Calculated properties

We ran DFT (r2SCAN) on AmPd2 (Fd-3m) and found that its mean Bader charge (Am) is 1.14 e and its mean Bader charge (Pd) is -0.57 e.
We ran DFT (r2SCAN) on orthorhombic Ti6CrIr5 (Cmmm) and found that its mean Bader charge (Ti) is 1.48 e, its mean Bader charge (Cr) is -0.24 e and its mean Bader charge (Ir) is -1.73 e.
When triclinic TlNpSn2Cl8 (P-1) is calculated with r2SCAN+U, the mean Bader charge (Tl) is 0.79 e, the mean Bader charge (Np) is 2.13 e, the mean Bader charge (Sn) is 1.35 e and the mean Bader charge (Cl) is -0.70 e.
We ran DFT (r2SCAN) on tetragonal HfNbSi (P4/nmm) and found that its mean Bader charge (Hf) is 1.36 e, its mean Bader charge (Nb) is 0.44 e and its mean Bader charge (Si) is -1.80 e.
We ran r2SCAN+U on rhombohedral NiCr7O12 (R3c) and found that its mean Bader charge (Ni) is 1.36 e, its mean Bader charge (Cr) is 1.89 e and its mean Bader charge (O) is -1.22 e.
When monoclinic NaScB2O5 (P21/c) is calculated with DFT (r2SCAN), the mean Bader charge (Na) is 0.90 e, the mean Bader charge (Sc) is 2.16 e, the mean Bader charge (B) is 2.42 e and the mean Bader charge (O) is -1.58 e.
When rhombohedral lanthanum gallate (R-3c) is calculated with DFT (r2SCAN), the mean Bader charge (La) is 2.15 e, the mean Bader charge (Ga) is 2.00 e and the mean Bader charge (O) is -1.39 e.
We ran r2SCAN+U on BiMnCr2O8 (Cmmm) and found that its mean Bader charge (Bi) is 2.66 e, its mean Bader charge (Mn) is 2.05 e, its mean Bader charge (Cr) is 2.01 e and its mean Bader charge (O) is -1.09 e.
We ran r2SCAN+rVV10 on tetragonal Ta2TeSe8 (I422) and found that its mean Bader charge (Ta) is 1.73 e, its mean Bader charge (Te) is -0.04 e and its mean Bader charge (Se) is -0.43 e.
We ran r2SCAN+rVV10 on triclinic C13H9NO5 (P-1) and found that its mean Bader charge (C) is 0.49 e, its mean Bader charge (H) is 0.09 e, its mean Bader charge (O) is -1.19 e and its mean Bader charge (N) is -1.29 e.
When orthorhombic SrZn2Al (Pnma) is calculated with DFT (r2SCAN), the mean Bader charge (Sr) is 1.33 e, the mean Bader charge (Zn) is -0.77 e and the mean Bader charge (Al) is 0.21 e.
We ran DFT (r2SCAN) on Fe2CuAl (F-43m) and found that its mean Bader charge (Fe) is -0.33 e, its mean Bader charge (Cu) is -0.91 e and its mean Bader charge (Al) is 1.57 e.
When monoclinic cesium trivanadate (CsV3O8) (P21/m) is calculated with DFT (r2SCAN), the mean Bader charge (Cs) is 0.93 e, the mean Bader charge (V) is 2.29 e and the mean Bader charge (O) is -0.98 e.
We ran r2SCAN+rVV10 on rhombohedral Na3NpSb3Se8 (R-3m) and found that its mean Bader charge (Na) is 0.85 e, its mean Bader charge (Np) is 1.87 e, its mean Bader charge (Sb) is 1.09 e and its mean Bader charge (Se) is -0.96 e.
When orthorhombic Cs2KU2O7 (Cmcm) is calculated with r2SCAN+U, the mean Bader charge (Cs) is 0.85 e, the mean Bader charge (K) is 0.86 e, the mean Bader charge (U) is 2.91 e and the mean Bader charge (O) is -1.20 e.
When hexagonal BaPt4B (P6/mmm) is calculated with DFT (r2SCAN), the mean Bader charge (Ba) is 1.33 e, the mean Bader charge (Pt) is -0.41 e and the mean Bader charge (B) is 0.30 e.
We ran r2SCAN+rVV10 on monoclinic C9H6O3W (P21/m) and found that its mean Bader charge (W) is 1.48 e, its mean Bader charge (H) is 0.12 e, its mean Bader charge (C) is 0.16 e and its mean Bader charge (O) is -1.23 e.
We ran DFT (r2SCAN) on monoclinic Ca3AgGa3 (C2/m) and found that its mean Bader charge (Ca) is 1.36 e, its mean Bader charge (Ag) is -0.90 e and its mean Bader charge (Ga) is -1.06 e.
We ran DFT (r2SCAN) on triclinic YAg2GaS4 (P1) and found that its mean Bader charge (Ag) is 0.41 e, its mean Bader charge (Y) is 2.02 e, its mean Bader charge (Ga) is 1.30 e and its mean Bader charge (S) is -1.04 e.
We ran r2SCAN+U on tetragonal CrSnMoO6 (P42nm) and found that its mean Bader charge (Cr) is 1.94 e, its mean Bader charge (Sn) is 2.61 e, its mean Bader charge (Mo) is 2.70 e and its mean Bader charge (O) is -1.21 e.
We ran DFT (r2SCAN) on La4Pd2Cu5 (P2/m) and found that its mean Bader charge (La) is 1.41 e, its mean Bader charge (Pd) is -1.05 e and its mean Bader charge (Cu) is -0.71 e.
We ran DFT (r2SCAN) on hexagonal K3YTe2O9 (P63/mmc) and found that its mean Bader charge (K) is 0.87 e, its mean Bader charge (Y) is 2.31 e, its mean Bader charge (Te) is 3.39 e and its mean Bader charge (O) is -1.30 e.
When cubic VFe4Pd (F-43m) is calculated with DFT (r2SCAN), the mean Bader charge (V) is 1.03 e, the mean Bader charge (Fe) is -0.07 e and the mean Bader charge (Pd) is -0.74 e.
When tetragonal Fr3GeF7 (P4/mbm) is calculated with DFT (r2SCAN), the mean Bader charge (Fr) is 0.94 e, the mean Bader charge (Ge) is 2.79 e and the mean Bader charge (F) is -0.80 e.
We ran DFT (r2SCAN) on rhombohedral Ta2CAs (R3m) and found that its mean Bader charge (Ta) is 1.58 e, its mean Bader charge (C) is -1.99 e and its mean Bader charge (As) is -1.17 e.
When tetragonal La2Ni3CuGe4 (P-4m2) is calculated with DFT (r2SCAN), the mean Bader charge (La) is 1.54 e, the mean Bader charge (Ni) is -0.43 e, the mean Bader charge (Cu) is -0.20 e and the mean Bader charge (Ge) is -0.40 e.
When monoclinic Fe4ZnN (C2/c) is calculated with DFT (r2SCAN), the mean Bader charge (Fe) is 0.38 e, the mean Bader charge (Zn) is -0.04 e and the mean Bader charge (N) is -1.49 e.
When half-Heusler TmPtSb is calculated with DFT (r2SCAN), the mean Bader charge (Tm) is 1.70 e, the mean Bader charge (Pt) is -1.50 e and the mean Bader charge (Sb) is -0.20 e.
We ran DFT (r2SCAN) on CaIr6Si4 (P-6m2) and found that its mean Bader charge (Ca) is 1.41 e, its mean Bader charge (Ir) is -1.05 e and its mean Bader charge (Si) is 1.22 e.
When orthorhombic YFe2GeC (Cmcm) is calculated with DFT (r2SCAN), the mean Bader charge (Y) is 1.82 e, the mean Bader charge (Fe) is 0.25 e, the mean Bader charge (Ge) is -0.78 e and the mean Bader charge (C) is -1.55 e.
We ran DFT (r2SCAN) on orthorhombic Cu2GeTeSe2 (Imm2) and found that its mean Bader charge (Cu) is 0.38 e, its mean Bader charge (Ge) is 0.69 e, its mean Bader charge (Te) is -0.22 e and its mean Bader charge (Se) is -0.62 e.
We ran DFT (r2SCAN) on orthorhombic Sc6Pd2In (Immm) and found that its mean Bader charge (Sc) is 1.19 e, its mean Bader charge (Pd) is -2.37 e and its mean Bader charge (In) is -2.37 e.